DFT results

Crystal	Symmetry	System	Method	Remark	Result
BiSn2Ba3O9	P-3m1	neutral Bi antisite on the Sn site (BiSn), 30-site supercell, all Δμ = 0 relative to the elemental phases	hybrid DFT (HSE06)	doubtful: it includes the strain energy of another functional's geometry	E_form 2.5 eV
ZrNiCuSi2	I-4m2	-	DFT (r2SCAN)	-	volume 14 Å3/atom
Ti2MnIn	P4/mmm	(110) surface, 4.3 Å film	DFT (PBEsol)	-	DOS within ~0.2 eV of E_F 1.000 states/eV per atom
Hg3Eu	-	(0001) surface slab, around 8 Å in thickness	PBEsol+SOC	not the ground state	net spin moment 1.8 μB/atom
(110)-oriented AlCuFeTi surface	F-43m	4.1 Å thin film	DFT (r2SCAN)	doubtful: it includes the strain energy of another functional's geometry	surface energy per unit area 2.0 J m⁻²
CrPdO4	I41md	-	optB88-vdW	-	net spin moment 0.3 μB/atom
ordered Hf0.6Ti0.4N	I4/mmm	neutral H at an interstitial site (H(i)), 50-site supercell, all Δμ = 0 relative to the elemental phases	PET-OMat-S (machine-learned potential)	-	E_form 1.7 eV
BiIrBa2O6	P-1	-	DFT (r2SCAN)	doubtful	formation energy from the elements -1.9 eV atom⁻¹